Simulation summary

With r2SCAN, we obtain for ScHfZnGa [F-43m] an average Sc Bader charge of 1.39 e, an average Hf Bader charge of 0.96 e, an average Zn Bader charge of -1.00 e and an average Ga Bader charge of -1.36 e.

With r2SCAN+rVV10, we obtain for C₁₂H₂₆N₆O₈ [#2] a first-neighbor distance r(H–N) of 1.01 Å, a first-neighbor distance r(C–H) of 1.09 Å, a first-neighbor distance r(H–O) of 1.21 Å, a first-neighbor distance r(C–O) of 1.24 Å and a first-neighbor distance r(C–N) of 1.33 Å.

With r2SCAN+rVV10, we obtain for TlCu2SnBr8 [P-1] a total magnetic moment per atom of 0.00 μ_B/atom.

With r2SCAN+rVV10, we obtain for CrK₂Np₂S₆ [#12] a volume of 26.2 A^3/atom.

With r2SCAN+U, we obtain for CoIr₃O₁₂Sr₄ [#2] a total magnetic moment per atom of 0.40 μ_B/atom.

Calculations on Ga₃RhY₂ [#194] with r2SCAN yield a magnitude of the Ga quadrupole coupling constant of 30.4 MHz and a highest zero-field quadrupole resonance frequency of the Ga nuclei of 15.5 MHz.

Calculations on AlGd₃MnS₇ [#173] with r2SCAN yield a linear pressure coefficient of Eg of -12.2 meV/GPa, a calculated ∂Eg/∂(ln V) of 0.77 eV, a calculated slope of the minimum direct gap vs. ln(V/V0) of 0.60 eV, a relative change in magnetic moment per unit volumetric strain, (dM/M)/(dV/V) of 0.04 and a bulk modulus (K) of 62.8 GPa.

Calculations on BaH₃NaPt [#194] with r2SCAN yield an energy above the hull (EAH) of 30 meV per atom, a cohesive energy Ec of 3.18 eV/atom, a volumetric mass density of 6.05 g cm⁻³ and an E_form (SOC) of -0.538 eV/atom.

With r2SCAN, we obtain for Fe₂Pd₈Sb [#12] a first-neighbor distance r(Fe–Pd) of 2.55 Å and a first-neighbor distance r(Pd–Sb) of 2.67 Å.

Calculations on Fe3GaSn2 [P6/mmm] with r2SCAN yield an electric field gradient (EFG) Vzz at iron nuclei of 4.86 ×10²¹ V/m², an electric field gradient asymmetry η at the iron nucleus of 0.94, an electric field gradient (EFG) Vzz at gallium nuclei of 20.7 ×10²¹ V/m², an electric field gradient asymmetry η at the gallium nucleus of 0.00, a magnitude of the Ga quadrupole coupling constant of 85.5 MHz and a highest zero-field quadrupole resonance frequency of the Ga nuclei of 42.7 MHz.

With r2SCAN shifted to the HSE06 gap, we obtain for ordered K₀.₅Na₀.₅BiTi₂O₆ [#38] a refractive index along the a axis at 589 nm of 2.22, an index of refraction for b-polarized light (589 nm) of 2.22 and a c-axis refractive index at 589 nm of 2.25.

Calculations on AgAsS₂ [#4] with r2SCAN yield a CBM effective mass of 0.40 mₑ.

With r2SCAN, we obtain for Ge₂Pt₇Zr [#139] a formation energy of -0.73 eV/atom.

Calculations on C₁₃H₁₆O₅ [#5] with r2SCAN+rVV10 shifted to the HSE06 gap yield a n (λ = 589 nm, E at 35° to c) of 1.62, an index of refraction for b-polarized light (589 nm) of 1.69 and a RI at 589 nm (vibration direction 24° from a) of 1.72.

Calculations on MoNb₂Se₂Te₄ [#160] with r2SCAN+rVV10 yield a bulk modulus of 36 GPa.

Calculations on Zn3GaAl [P63mc] with r2SCAN yield a reflectivity at 450 nm of 90 %, a reflectivity at 550 nm of 90 %, a reflectivity at 633 nm of 91 % and a reflectivity at 650 nm of 91 %.